Calculated properties

Formula & System & Functional & Distance between the central Zr and the leaving O [Å] & Magnitude of the unstable-mode frequency [cm^-1] \\
\hline
the third transition state in the aqueous cleavage of the Zr-O bond of Zr(OH)3-OZr(OH)3 (a cluster model of ZrO2) by H2SO4 & 3 further explicit waters, etchant at 1 mol/L, its parts already together, a path on which the metal first binds the new group; at this point: H transfer & B3LYP-D4/C-PCM & 2.362 & 614 \\